Crystal  Symmetry  Functional  Theoretical SOC-corrected minimum direct gap [eV]
AlGa₄LiTe₈  #111  r2SCAN+rVV10  0.63